First-principles data

Crystal	System	Theory	Remark	Result
a-In-Zn-O (cation ratio In:Zn = 1:3)	Zn atom (bonded to 5 O; 3.27 Å from the defect) at an O vacancy holding two H (charge 0; as two H on metals; the missing O was bonded to 1 In and 3 Zn; nearest metals Zn at 1.9 Å, Zn at 2.1 Å, Zn at 2.2 Å, In at 2.3 Å and Zn at 3.0 Å)	DFT (r2SCAN)	not checked against measurements; a learned potential made the glass; with the core hole its sign may differ	initial-state Zn 1s core-level binding energy shift relative to the Zn average in the defect-free film -0.16 eV; initial-state Zn 1s core-level binding energy shift relative to the same atom in the defect-free structure 0.06 eV
a-InGaZnO₄ at a low density of 5.24 g/cm³	Zn atom (bonded to 4 O; 2.60 Å from the defect) at interstitial H (charge +1; as a hydroxyl; nearest metals Zn at 2.6 Å, Zn at 2.6 Å, In at 2.8 Å, In at 2.9 Å and Ga at 3.2 Å)	DFT (r2SCAN)	not checked against measurements; a learned potential made the glass; without the cell's charged background, about 0.2 eV higher per unit of positive charge; with the core hole its sign may differ	initial-state Zn 1s core-level binding energy shift relative to the Zn average in the defect-free film -0.40 eV; initial-state Zn 1s core-level binding energy shift relative to the same atom in the defect-free structure -0.41 eV
a-InGaZnO (In:Ga:Zn = 5:1:6)	Zn atom (bonded to 4 O; 3.19 Å from the defect) (the higher in shift of 2 such) at an O vacancy holding two H (charge 0; as two H on metals; the missing O was bonded to 2 In and 1 Ga; nearest metals Ga at 1.8 Å, In at 2.1 Å, Zn at 3.0 Å, In at 3.2 Å and Zn at 3.4 Å)	DFT (r2SCAN)	not checked against measurements; a learned potential made the glass; includes a lasting rearrangement of the glass; with the core hole its sign may differ	initial-state Zn 1s core-level binding energy shift relative to the Zn average in the defect-free film 0.15 eV; initial-state Zn 1s core-level binding energy shift relative to the same atom in the defect-free structure -0.04 eV
a-InGaZnO (In:Ga:Zn = 1:1:4)	Zn atom (bonded to 4 O; to 5 O without the defect; 2.54 Å from the defect) at interstitial H (charge -1; as H on metal; nearest metals Ga at 1.5 Å, In at 2.3 Å, Zn at 2.5 Å, Zn at 2.5 Å and Zn at 3.1 Å)	DFT (r2SCAN)	not checked against measurements; a learned potential made the glass; usually not the lowest form at this charge; includes a lasting rearrangement of the glass; without the cell's charged background, about 0.2 eV higher per unit of positive charge; with the core hole its sign may differ	initial-state Zn 1s core-level binding energy shift relative to the Zn average in the defect-free film 0.53 eV; initial-state Zn 1s core-level binding energy shift relative to the same atom in the defect-free structure 0.62 eV
amorphous In-Ga-Zn oxide (In:Ga:Zn = 1:3:2)	Zn atom (bonded to 4 O; 3.43 Å from the defect) at an O vacancy holding one H (charge -1; as H on metal; the missing O was bonded to 2 In and 1 Ga; nearest metals In at 1.4 Å, In at 1.8 Å, Ga at 2.3 Å, Zn at 3.4 Å and Zn at 3.4 Å)	DFT (r2SCAN)	not checked against measurements; a learned potential made the glass; metals trap two of the electrons, and in HSE06 such forms are almost never as stable as charge +1; without the cell's charged background, about 0.2 eV higher per unit of positive charge; with the core hole its sign may differ	initial-state Zn 1s core-level binding energy shift relative to the Zn average in the defect-free film -0.14 eV; initial-state Zn 1s core-level binding energy shift relative to the same atom in the defect-free structure 0.11 eV
a-InGaZnO (In:Ga:Zn = 4:2:3)	Zn atom (bonded to 3 O; 3.77 Å from the defect) at interstitial H (charge -1; as H on metal; nearest metals Zn at 1.6 Å, Zn at 2.0 Å, Ga at 2.5 Å, In at 3.2 Å and In at 3.2 Å)	DFT (r2SCAN)	not checked against measurements; a learned potential made the glass; usually not the lowest form at this charge; without the cell's charged background, about 0.2 eV higher per unit of positive charge; with the core hole its sign may differ	initial-state Zn 1s core-level binding energy shift relative to the Zn average in the defect-free film 0.84 eV; initial-state Zn 1s core-level binding energy shift relative to the same atom in the defect-free structure -0.01 eV
a-InGaZnO (In:Ga:Zn = 1:1:2)	Zn atom (bonded to 4 O; 3.97 Å from the defect) at interstitial H (charge -1; as H on metal; nearest metals Zn at 1.5 Å, In at 2.0 Å, In at 3.3 Å, Zn at 3.6 Å and In at 3.7 Å)	DFT (r2SCAN)	not checked against measurements; a learned potential made the glass; usually not the lowest form at this charge; includes a lasting rearrangement of the glass; without the cell's charged background, about 0.2 eV higher per unit of positive charge; with the core hole its sign may differ	initial-state Zn 1s core-level binding energy shift relative to the Zn average in the defect-free film -0.01 eV; initial-state Zn 1s core-level binding energy shift relative to the same atom in the defect-free structure -0.22 eV
amorphous In-Ga-Zn oxide (In:Ga:Zn = 2:1:1)	Zn atom (bonded to 5 O; to 4 O without the defect; 2.56 Å from the defect) at interstitial H (charge -1; as a hydroxyl; nearest metals Zn at 2.5 Å, Zn at 2.6 Å, Ga at 2.7 Å, In at 2.8 Å and Ga at 3.0 Å)	DFT (r2SCAN)	not checked against measurements; a learned potential made the glass; the structure isn't a minimum in HSE06; metals trap two of the electrons, and in HSE06 such forms are almost never as stable as charge +1; includes a lasting rearrangement of the glass; without the cell's charged background, about 0.2 eV higher per unit of positive charge; with the core hole its sign may differ	initial-state Zn 1s core-level binding energy shift relative to the Zn average in the defect-free film 0.11 eV; initial-state Zn 1s core-level binding energy shift relative to the same atom in the defect-free structure 0.04 eV
a-Ga-Zn-O (cation ratio Ga:Zn = 1:2)	Zn atom (bonded to 4 O; 3.26 Å from the defect) at interstitial H (charge +1; as a hydroxyl; nearest metals Zn at 2.5 Å, Zn at 2.5 Å, Zn at 2.5 Å, Zn at 2.9 Å and Ga at 2.9 Å)	DFT (r2SCAN)	not checked against measurements; a learned potential made the glass; without the cell's charged background, about 0.2 eV higher per unit of positive charge; with the core hole its sign may differ	initial-state Zn 1s core-level binding energy shift relative to the Zn average in the defect-free film 0.78 eV; initial-state Zn 1s core-level binding energy shift relative to the same atom in the defect-free structure 0.08 eV
amorphous In-Ga-Zn oxide (In:Ga:Zn = 3:1:2)	Zn atom (bonded to 4 O; 2.51 Å from the defect) at an O vacancy (charge +2; the missing O was bonded to 1 In and 3 Zn; nearest metals Zn at 2.2 Å, In at 2.3 Å, Zn at 2.5 Å, Zn at 2.5 Å and Zn at 3.4 Å)	DFT (r2SCAN)	not checked against measurements; a learned potential made the glass; without the cell's charged background, about 0.2 eV higher per unit of positive charge; with the core hole its sign may differ	initial-state Zn 1s core-level binding energy shift relative to the Zn average in the defect-free film 0.60 eV; initial-state Zn 1s core-level binding energy shift relative to the same atom in the defect-free structure 0.69 eV
a-Ga-Zn-O (cation ratio Ga:Zn = 1:5)	Zn atom (with a share of the trapped electrons; neighbours O at 1.93 and 1.98 Å; nearest metal Zn at 2.53 Å; 1.45 Å from the defect) at an O vacancy (charge 0; the missing O was bonded to 4 Zn; nearest metals Zn at 1.5 Å, Zn at 1.7 Å, Zn at 2.0 Å, Zn at 2.1 Å and Zn at 2.8 Å)	DFT (r2SCAN)	not checked against measurements; a learned potential made the glass; with the core hole its sign may differ	initial-state Zn 1s core-level binding energy shift relative to the Zn average in the defect-free film 1.38 eV; initial-state Zn 1s core-level binding energy shift relative to the same atom in the defect-free structure 1.13 eV
amorphous In-Ga-Zn oxide (In:Ga:Zn = 2:2:1)	Zn atom (neighbours O at 1.91, 1.95, 1.96 and 2.07 Å; nearest metal Zn at 2.96 Å), defect-free, quenched sample 8	DFT (r2SCAN)	not checked against measurements; a learned potential made the glass	initial-state Zn 1s core-level binding energy shift relative to the Zn average in the defect-free film 0.11 eV
a-InGaZnO (In:Ga:Zn = 5:1:3)	Zn atom (bonded to 4 O; to 5 O without the defect; 3.61 Å from the defect) at interstitial H (charge -1; as H on metal; nearest metals Zn at 1.7 Å, In at 1.9 Å, In at 2.9 Å, Zn at 3.1 Å and In at 3.5 Å)	DFT (r2SCAN)	not checked against measurements; a learned potential made the glass; usually not the lowest form at this charge; includes a lasting rearrangement of the glass; without the cell's charged background, about 0.2 eV higher per unit of positive charge; with the core hole its sign may differ	initial-state Zn 1s core-level binding energy shift relative to the Zn average in the defect-free film 0.18 eV; initial-state Zn 1s core-level binding energy shift relative to the same atom in the defect-free structure 0.39 eV
a-InGaZnO (In:Ga:Zn = 1:3:6)	Zn atom (bonded to 5 O; 3.91 Å from the defect) at an O vacancy holding one H (charge -1; as H on metal; the missing O was bonded to 2 Ga and 2 Zn; nearest metals Ga at 1.3 Å, Zn at 1.8 Å, Zn at 2.0 Å, Zn at 3.1 Å and Ga at 3.6 Å)	DFT (r2SCAN)	not checked against measurements; a learned potential made the glass; metals trap two of the electrons, and in HSE06 such forms are almost never as stable as charge +1; includes a lasting rearrangement of the glass; without the cell's charged background, about 0.2 eV higher per unit of positive charge; with the core hole its sign may differ	initial-state Zn 1s core-level binding energy shift relative to the Zn average in the defect-free film -0.13 eV; initial-state Zn 1s core-level binding energy shift relative to the same atom in the defect-free structure -0.08 eV
a-In-Zn-O (cation ratio In:Zn = 1:1)	Zn atom (bonded to 4 O; 2.80 Å from the defect) at interstitial H (charge -1; as H on metal; nearest metals In at 1.8 Å, Zn at 1.9 Å, In at 2.5 Å, In at 2.8 Å and Zn at 2.8 Å)	DFT (r2SCAN)	not checked against measurements; a learned potential made the glass; usually not the lowest form at this charge; without the cell's charged background, about 0.2 eV higher per unit of positive charge; with the core hole its sign may differ	initial-state Zn 1s core-level binding energy shift relative to the Zn average in the defect-free film -0.17 eV; initial-state Zn 1s core-level binding energy shift relative to the same atom in the defect-free structure 0.09 eV
amorphous Ga-Zn oxide (Ga:Zn = 1:1)	Zn atom (bonded to 4 O; 3.48 Å from the defect) at an O vacancy (charge +2; the missing O was bonded to 1 Ga and 2 Zn; nearest metals Ga at 1.8 Å, Zn at 2.1 Å, Zn at 2.2 Å, Ga at 3.2 Å and Zn at 3.5 Å)	DFT (r2SCAN)	not checked against measurements; a learned potential made the glass; without the cell's charged background, about 0.2 eV higher per unit of positive charge; with the core hole its sign may differ	initial-state Zn 1s core-level binding energy shift relative to the Zn average in the defect-free film 0.55 eV; initial-state Zn 1s core-level binding energy shift relative to the same atom in the defect-free structure 0.13 eV
a-InGaZnO (In:Ga:Zn = 2:1:2)	Zn atom (bonded to 5 O; 3.58 Å from the defect) at interstitial H (charge -1; as H on metal; nearest metals Zn at 1.6 Å, Zn at 1.7 Å, Ga at 2.8 Å, Zn at 3.3 Å and Ga at 3.3 Å)	DFT (r2SCAN)	not checked against measurements; a learned potential made the glass; usually not the lowest form at this charge; without the cell's charged background, about 0.2 eV higher per unit of positive charge; with the core hole its sign may differ	initial-state Zn 1s core-level binding energy shift relative to the Zn average in the defect-free film 0.01 eV; initial-state Zn 1s core-level binding energy shift relative to the same atom in the defect-free structure -0.10 eV